Computed values

Formula & Symmetry & System & Theory & Remark & Result \\
\hline
TiIrPdCu intermetallic & F$\bar{4}$3m & - & DFT-HSE06 & doubtful: it includes the strain energy of another functional's geometry & E$_{form}$ -0.6 eV/atom \\
Ti$_4$Ir$_2$Co intermetallic & R$\bar{3}$m & neutral V$_{Ti}$ defect (7-fold site), simulation box of 28 atoms & DFT-r2SCAN & - & density of states within about 0.4 eV of the Fermi energy 0.697 states/eV per atom; DOS spin polarization near E$_F$ 15.56 %; largest on-site spin moment 1.422 Bohr magnetons \\
Cs$_2$Pb$_2$IBr$_5$ & Cm & - & DFT-HSE06 & - & theoretical electronic band gap 3.5 eV \\
Ga3Al2As3Sb2 & Cm & Se substituting for As (next to 1 Al and 3 Ga), 1 in 9 & DFT-PBEsol & doubtful & ΔE$_{sub}$ 0.3 eV \\
Sr$_2$CeO$_4$ (strontium cerium oxide) & Pbam & - & DFT-r2SCAN & - & E$_{form}$ -3.3 eV/atom \\
ZrTiGe (zirconium titanium germanide) & Ima2 & - & DFT-HSE06 & doubtful: it includes the strain energy of another functional's geometry & E$_{form}$ -0.7 eV/atom \\
Os$_2$O$_2$Br$_3$Cl & C2 & - & r2SCAN+D3(BJ) & doubtful & density of states within about 0.4 eV of the Fermi energy 0.258 states/eV per atom \\
Ba$_2$SH$_2$ & P$\bar{3}$m1 & Sb$_{S}$ defect, substituted fraction x = 1/6 & DFT-r2SCAN & - & theoretical HOMO-LUMO gap 0.319 eV \\
LiBaGaP2 & C2/m & (001) surface, 8.3 Å film & DFT-PBEsol & - & theoretical electronic band gap 0.7 eV \\
CoCrFeO$_4$ (cobalt chromium iron oxide) & Imma & Ni$_{Fe}$ defect, substituted fraction x = 1/4 & DFT-PBEsol & not the ground state & density of states within about 0.4 eV of the Fermi energy 0.690 states/eV per atom; DOS spin polarization near E$_F$ -24.95 %; total spin moment m$_s$ of the cell 25.82 Bohr magnetons; largest on-site spin moment 3.353 Bohr magnetons \\
Hf$_2$Pd$_3$In intermetallic & P$\bar{3}$m1 & (10$\bar{1}$0) surface, film thickness 8.0 Å & DFT-PBEsol & - & surface energy 1.7 J/m2 \\
NbTi$_3$O$_8$ (niobium titanium oxide) & Immm & neutral V$_{O}$ defect (site 2 of 3), supercell size: 36 atoms, reference: pure elements & DFT-r2SCAN & doubtful & defect formation energy 5.9 eV \\